Calculated properties

orthorhombic ZrSiS (zirconium silicon sulfide) (Cmme), neutral Si-on-S antisite, +1.6% biaxial strain in the (110) plane, 24-atom supercell by LDA -> computed E_gap (HOMO-LUMO) 0.000 eV
tetragonal Sc₂AlN₃ (P4/mmm), O replacing N (next to 2 Al and 4 Sc), 1 of 24 replaced by PBEsol -> computed E_gap (HOMO-LUMO) 0.000 eV
monoclinic Au₂P₃ (C2/m), Se replacing P (3-fold site), 1 of 18 replaced by r2SCAN -> computed E_gap (HOMO-LUMO) 0.000 eV
delafossite copper indium oxide (R3̄m), Sn replacing In, Sn doping level: 25% by PBEsol -> computed E_gap (HOMO-LUMO) 0.000 eV
monoclinic ZnCr₂O₂Se₂ (Cm), P replacing Se (site 2 of 3), 1 of 8 replaced by PBEsol -> computed E_gap (HOMO-LUMO) 0.000 eV
tetragonal ordered W₀.₅Mo₀.₅O₃ (P4cc), Nb replacing W, 1 of 4 replaced by RPBE (remark: doubtful: the moment doesn't fit the electron count, so bands are partly filled on this k-mesh) -> computed E_gap (HOMO-LUMO) 0.000 eV
triclinic Sn₂Si₄CGe₅ (P1), neutral Ge self-interstitial, 24-atom supercell by PBE -> computed E_gap (HOMO-LUMO) 0.000 eV
orthorhombic CaMgAsBr (Pmm2), neutral vacancy on the As sublattice, 32-atom supercell by HSE06 -> computed E_gap (HOMO-LUMO) 0.773 eV, net μ_spin per cell 1 μB, highest spin magnetic moment among all atomic sites 0.056 μB